{"formula": "Li2Si6O13", "sg": "Ccc2", "xc": "r2SCAN+rVV10", "theoretical minimum vertical gap between the valence and conduction bands [eV]": 6.08}
{"formula": "Zr3Zn", "sg": "I4/mmm", "xc": "isotropic Eliashberg theory in r2SCAN", "isotropic Migdal–Eliashberg critical temperature [K]": 0.2}
{"formula": "LiYRh4", "sg": "P63mc", "xc": "r2SCAN meta-GGA", "total magnetic moment per atom [μ_B/atom]": 0.00}
{"formula": "SrMg2Sb2", "sg": "P-3m1", "xc": "HSE06 hybrid DFT", "theoretical minimum vertical gap between the valence and conduction bands [eV]": 2.21}
{"formula": "LiTaMoO6", "sg": "R3", "xc": "r2SCAN with independent particles and G0W0's gap, at long wavelengths", "independent-particle birefringence Δn in the long-wavelength limit": 0.111, "static refractive index in the independent-particle approximation": 2.25}
{"formula": "Ti2O3(SO4)", "sg": "F222", "xc": "HSE06 hybrid DFT", "theoretical minimum vertical gap between the valence and conduction bands [eV]": 4.46}
{"formula": "ThCr2B6", "sg": "Immm", "xc": "r2SCAN meta-GGA", "energy width of the hyperbolic regime [eV]": 0.00, "CIE 1976 a,b chroma": 5, "L* value": 78, "redness (a*)": 0.00, "CIELAB b*": 5, "minimum plasma energy over polarizations [eV]": 3.04}
{"formula": "ThGe", "sg": "Fm-3m", "xc": "r2SCAN+rVV10", "total magnetic moment per atom [μ_B/atom]": 0.00}
{"formula": "KBS2O8", "sg": "P4/ncc", "xc": "r2SCAN meta-GGA", "total magnetic moment per atom [μ_B/atom]": 0.00}
{"formula": "V2MoO8", "sg": "Cm", "xc": "HSE06 hybrid DFT", "theoretical minimum vertical gap between the valence and conduction bands [eV]": 2.97}
{"formula": "NaTa(BO3)2", "sg": "P-31c", "xc": "HSE06 hybrid DFT", "theoretical minimum vertical gap between the valence and conduction bands [eV]": 5.80}
{"formula": "SrRe2O8 (strontium perrhenate)", "sg": "P4/nnc", "xc": "r2SCAN meta-GGA", "volumetric mass density [g cm⁻³]": 4.43, "ΔE vs. competing phases [meV atom⁻¹]": -199, "atomization energy per atom [eV/atom]": 5.80, "lab value": "SrRe2O8 (phase not stated): density 4.95 g/cm³"}
{"formula": "Rb3PbF7", "sg": "Cm", "xc": "r2SCAN+rVV10", "theoretical electronic band gap [eV]": 3.57}
{"formula": "SrRh3Ga2", "sg": "P6/mmm", "xc": "r2SCAN meta-GGA", "volumetric mass density [g cm⁻³]": 8.40, "ΔE vs. competing phases [meV atom⁻¹]": -32, "atomization energy per atom [eV/atom]": 4.67, "DOS at EF [per eV per atom]": 0.44}
{"formula": "K2(NO2)Cl", "sg": "Pmc21", "xc": "HSE06+D3", "E_form [eV/atom]": -1.37}
{"formula": "MgPdSn", "sg": "F-43m", "xc": "r2SCAN meta-GGA", "minimum plasma energy over polarizations [eV]": 7.57, "total solar absorptance of a smooth, flat surface [%]": 20, "quasi-static Q_LSPR (−ε1/ε2) at 633 nm": 4.43, "R at 633 nm [%]": 89, "luminous transmittance in daylight (10 nm film) [%]": 68, "absolute reflectance anisotropy between polarizations at 633 nm [points]": 0}